First-principles data

* trigonal Bi5SbTe9 in P3m1, No. 156, neutral V_Te center (site 5 of 9), 45 atoms per supercell, pure elements as reference: SOGGA (remark: doubtful: it includes the strain energy of another functional's geometry) ΔEf 1.99 eV
* triclinic Ti2Nb8Ge3Si3 in P1, No. 1, neutral H_i center, 32 atoms per supercell, pure elements as reference: DFT-HSE06 (remark: doubtful: it includes the strain energy of another functional's geometry) ΔEf -0.36 eV
* cubic WRuGe2 in Fm-3m, No. 225, neutral W_Ru center, 32 atoms per supercell, pure elements as reference: DFT-r2SCAN ΔEf 0.27 eV
* rhombohedral Cd6S5Se in R3, No. 146, neutral S_i center, 24 atoms per supercell, pure elements as reference: PBEsol+D3(BJ) (remark: doubtful: it includes the strain energy of another functional's geometry) ΔEf 0.66 eV
* hexagonal TiTa2AlC2 in P6_3/mmc, No. 194, neutral V_C center, 48 atoms per supercell, pure elements as reference: GAM (remark: doubtful: it includes the strain energy of another functional's geometry) ΔEf 0.72 eV
* tetragonal Hf2RuSi2 in P4/mbm, No. 127, neutral V_Hf center, 30 atoms per supercell, pure elements as reference: MACE-MPA-0 (machine-learned potential) ΔEf 3.14 eV
* trigonal Nb3Fe7CoAl in P3m1, No. 156, neutral Al_Fe center (next to 6 Fe), 36 atoms per supercell, pure elements as reference: DFT-r2SCAN (remark: not the ground state) ΔEf -0.90 eV
* tetragonal ScHf2Al9 in P4/mmm, No. 123, neutral Hf_Al center (site 3 of 4), 24 atoms per supercell, pure elements as reference: DFT-PBEsol ΔEf 0.59 eV